Ti on Ga's site in zinc-blende GaSb (F-43m) (in its lowest form at each charge) was studied in HSE06 (remark: not checked against measurements), where its relaxation volume (charge 0) equals 8.0 Å³, its slope of the formation energy with tensile biaxial strain in the (001) plane (charge 0, minimum over orientations) equals -40 meV/%, its slope of the formation energy with tensile biaxial strain in the (001) plane (charge 0, maximum over orientations) equals -13 meV/%, its slope of the formation energy with tensile strain under uniaxial stress along [110] (charge 0, minimum over orientations) equals -19 meV/% and its slope of the formation energy with tensile strain under uniaxial stress along [110] (charge 0, maximum over orientations) equals -6 meV/%.
Within DD-r²SCAN, the C_Si-Zn_Si complex in elemental silicon (ground-state structure at each charge state q) (remark: the spin is unsure) is found to have a relaxation volume (charge 0) of -21.1 Å³, a slope of the formation energy with tensile biaxial strain in the (001) plane (charge 0) of 165 meV/%, a slope of the formation energy with tensile strain under uniaxial stress along [110] (charge 0, minimum over orientations) of 38 meV/% and a slope of the formation energy with tensile strain under uniaxial stress along [110] (charge 0, maximum over orientations) of 117 meV/%.
Within r2SCAN, the Ca_Al-F_O complex in α-aluminium oxide (R-3c) (ground-state structure at each charge state q) (remark: not checked against measurements) is found to have a relaxation volume (charge 0) of 12.6 Å³, a slope of the formation energy with tensile biaxial strain in the (001) plane (charge 0) of -382 meV/%, a slope of the formation energy with tensile strain under uniaxial stress along [100] (charge 0, minimum over orientations) of -152 meV/% and a slope of the formation energy with tensile strain under uniaxial stress along [100] (charge 0, maximum over orientations) of -109 meV/%.
The Ta_Hf-O_i complex in ordered Hf0.5Zr0.5O2 (Pc) (alloy with ordered site occupancies, energetically preferred defect structure taken separately for each charge) was studied in DD-r²SCAN (remark: not checked against measurements), where its relaxation volume (charge +1, Fermi level at the valence band top) equals 2.5 Å³, its relaxation volume (charge +1, Fermi level at the conduction band bottom) equals 4.6 Å³, its slope of the formation energy with tensile biaxial strain in the (001) plane (charge +1, Fermi level at the valence band top) equals 41 meV/% and its slope of the formation energy with tensile strain under uniaxial stress along [100] (charge +1, Fermi level at the valence band top) equals -26 meV/%.
Within r2SCAN, the N_P-P_In complex in indium(III) phosphide (ground-state structure at each charge state q) is found to have a relaxation volume (charge 0) of -27.4 Å³, a slope of the formation energy with tensile biaxial strain in the (001) plane (charge 0) of 106 meV/%, a slope of the formation energy with tensile strain under uniaxial stress along [110] (charge 0, minimum over orientations) of -10 meV/% and a slope of the formation energy with tensile strain under uniaxial stress along [110] (charge 0, maximum over orientations) of 115 meV/%.
C hopping between interstitial positions in RuTi (Pm-3m) (highest-energy TS for 3D migration, C coordination: 2 Ti + 2 Ru) was studied in r2SCAN (remark: rough, from a coarse k-mesh), where its relaxation volume equals 10.5 Å³.
The Ga_Si-F_i complex in 4H-carborundum (ground-state structure at each charge state q) was studied in DD-r²SCAN (remark: the pair may not be bound; not checked against measurements), where its relaxation volume (charge -2, Fermi level at the valence band top) equals 13.5 Å³, its relaxation volume (charge -2, Fermi level at the conduction band bottom) equals 12.5 Å³, its slope of the formation energy with tensile biaxial strain in the (001) plane (charge -2, Fermi level at the valence band top) equals -294 meV/%, its slope of the formation energy with tensile strain under uniaxial stress along [100] (charge -2, Fermi level at the valence band top, minimum over orientations) equals -127 meV/% and its slope of the formation energy with tensile strain under uniaxial stress along [100] (charge -2, Fermi level at the valence band top, maximum over orientations) equals -112 meV/%.
Within r2SCAN, the N_O-H_i complex in cubic scandium(III) oxide (ground-state structure at each charge state q) (remark: the pair may not be bound; not checked against measurements) is found to have a relaxation volume (charge -2, Fermi level at the valence band top) of 7.4 Å³, a relaxation volume (charge -2, Fermi level at the conduction band bottom) of 4.7 Å³, a slope of the formation energy with tensile biaxial strain in the (001) plane (charge -2, Fermi level at the valence band top, minimum over orientations) of -96 meV/%, a slope of the formation energy with tensile biaxial strain in the (001) plane (charge -2, Fermi level at the valence band top, maximum over orientations) of -91 meV/%, a slope of the formation energy with tensile strain under uniaxial stress along [110] (charge -2, Fermi level at the valence band top, minimum over orientations) of -54 meV/% and a slope of the formation energy with tensile strain under uniaxial stress along [110] (charge -2, Fermi level at the valence band top, maximum over orientations) of -16 meV/%.
Within DD-r²SCAN, N on O's site next to N on O's site in Cu2O (Pn-3m) (in its lowest form at each charge) (remark: not checked against measurements) is found to have a relaxation volume (charge -1, Fermi level at the valence band top) of -3.3 Å³ and a relaxation volume (charge -1, Fermi level at the conduction band bottom) of -6.6 Å³.
The Ba_Hf-W_Hf complex in monoclinic hafnium dioxide (P2_1/c) (ground-state structure at each charge state q) was studied in HSE06 (remark: not checked against measurements), where its relaxation volume (charge -2, Fermi level at the valence band top) equals 18.9 Å³ and its relaxation volume (charge -2, Fermi level at the conduction band bottom) equals 18.8 Å³.
The Mg_Ti-Y_Ti complex in anatase titania (I4_1/amd) (ground-state structure at each charge state q) was studied in HSE06 (remark: the pair may not be bound; not checked against measurements), where its relaxation volume (charge -3, Fermi level at the valence band top) equals 20.3 Å³, its relaxation volume (charge -3, Fermi level at the conduction band bottom) equals 20.9 Å³, its slope of the formation energy with tensile biaxial strain in the (001) plane (charge -3, Fermi level at the valence band top) equals -390 meV/%, its slope of the formation energy with tensile strain under uniaxial stress along [100] (charge -3, Fermi level at the valence band top, minimum over orientations) equals -165 meV/% and its slope of the formation energy with tensile strain under uniaxial stress along [100] (charge -3, Fermi level at the valence band top, maximum over orientations) equals -145 meV/%.
Within r2SCAN, the N_O-N_O complex in cubic yttrium(III) oxide (ground-state structure at each charge state q) (remark: not checked against measurements) is found to have a relaxation volume (charge +3, Fermi level at the valence band top) of 12.1 Å³ and a relaxation volume (charge +3, Fermi level at the conduction band bottom) of 25.2 Å³.